First-principles data

At the transition-state theory on optB88-vdW//r2SCAN+rVV10 (no better than guessing on published processes) level, the initial uptake of bis(2,4-dimethylpentadienyl)ruthenium after the inhibitor bis(dimethylamino)dimethylsilane (100 Pa; a full layer wherever it stays) on bare Ru(0001) versus methylated amorphous SiO2 (a model of SiOCH), with 2.8 Si-CH3 and 1.4 OH per nm² (precursor at 10 Pa) (remark: r2SCAN+rVV10 missed its lab check on sticking probabilities; first steps on ideal surfaces, not a film's selectivity; one patch of a glass that a learned potential made; the slab may have a lower form; this approach missed its lab check on selectivity; uptake on Ru(0001) may be too high; uptake on SiOCH is rough) shows a log10 of the ratio of the uptake rate on Ru(0001) to that on SiOCH at 150 °C of 9.2, a log10 of the ratio of the uptake rate on Ru(0001) to that on SiOCH at 250 °C of 7.0 and a log10 of the ratio of the uptake rate on Ru(0001) to that on SiOCH at 350 °C of 5.6.